DFT results

CaTi2Ir2 (space group I4/mmm) by SevenNet-l3i5 (machine-learned potential) -> second-order elastic constant C44 22.72 GPa, VRH Poisson's ratio 0.418, longitudinal wave speed cL in a polycrystal 4.131 km/s, transverse acoustic velocity vT in polycrystalline form 1.549 km/s, Debye temperature from elastic wave velocities 193.4 K
tetragonal Y3TiRu4 (space group P4/mmm) by PET-OMat-S (machine-learned potential) -> second-order elastic constant C44 32.94 GPa, VRH Poisson's ratio 0.339, longitudinal wave speed cL in a polycrystal 4.768 km/s, transverse acoustic velocity vT in polycrystalline form 2.351 km/s, Debye temperature from elastic wave velocities 297.9 K
trigonal TePBr (space group P3m1) by PET-OMat-S+D3(BJ) (machine-learned potential) -> second-order elastic constant C44 12.13 GPa, VRH Poisson's ratio 0.298
trigonal InGaAlN3 (space group P3m1) by PET-OMAD-S (machine-learned potential) -> second-order elastic constant C44 63.44 GPa, VRH Poisson's ratio 0.294, Vickers hardness predicted by an empirical model 11.79 GPa, longitudinal wave speed cL in a polycrystal 6.873 km/s, transverse acoustic velocity vT in polycrystalline form 3.715 km/s, Debye temperature from elastic wave velocities 533.3 K
trigonal BaMgZn2Al2 (space group P-3m1) by MACE-MPA-0 (machine-learned potential) -> second-order elastic constant C44 16.83 GPa, VRH Poisson's ratio 0.273, longitudinal wave speed cL in a polycrystal 4.148 km/s, transverse acoustic velocity vT in polycrystalline form 2.317 km/s, Debye temperature from elastic wave velocities 269.3 K
trigonal BaZnPH (space group P3m1) by MACE-MPA-0+D3(BJ) (machine-learned potential) -> second-order elastic constant C44 45.32 GPa, VRH Poisson's ratio 0.242, longitudinal wave speed cL in a polycrystal 4.557 km/s, transverse acoustic velocity vT in polycrystalline form 2.659 km/s, Debye temperature from elastic wave velocities 328.5 K
Co2CuAl (space group I4/mmm) by EAM (force field) -> second-order elastic constant C44 56.29 GPa, VRH Poisson's ratio 0.337, longitudinal wave speed cL in a polycrystal 4.484 km/s, transverse acoustic velocity vT in polycrystalline form 2.225 km/s, Debye temperature from elastic wave velocities 320.0 K
tetragonal YScO2S (space group P4mm) by PET-OMat-S (machine-learned potential) -> second-order elastic constant C44 14.52 GPa, VRH Poisson's ratio 0.340, longitudinal wave speed cL in a polycrystal 6.149 km/s, transverse acoustic velocity vT in polycrystalline form 3.025 km/s, Debye temperature from elastic wave velocities 391.1 K
chalcopyrite AuInTe2 by DFT (PBEsol) -> second-order elastic constant C44 22.61 GPa, VRH Poisson's ratio 0.357, longitudinal wave speed cL in a polycrystal 3.150 km/s, transverse acoustic velocity vT in polycrystalline form 1.486 km/s, Debye temperature from elastic wave velocities 155.8 K
FrRbNa2OBr2 (space group I4mm) by DFT (PBEsol) -> second-order elastic constant C44 2.26 GPa, highest zone-center phonon frequency of the computed cell 300.5 cm⁻¹, VRH Poisson's ratio 0.294
tetragonal In4RhCu (space group I422) by MACE-MPA-0 (machine-learned potential) -> second-order elastic constant C44 26.97 GPa, VRH Poisson's ratio 0.319, longitudinal wave speed cL in a polycrystal 3.641 km/s, transverse acoustic velocity vT in polycrystalline form 1.877 km/s, Debye temperature from elastic wave velocities 230.8 K
tetragonal Y2PtCu (space group P4/mmm) by PET-MAD-S 1.6 (machine-learned potential) -> second-order elastic constant C44 35.62 GPa, VRH Poisson's ratio 0.325, longitudinal wave speed cL in a polycrystal 3.907 km/s, transverse acoustic velocity vT in polycrystalline form 1.990 km/s, Debye temperature from elastic wave velocities 240.9 K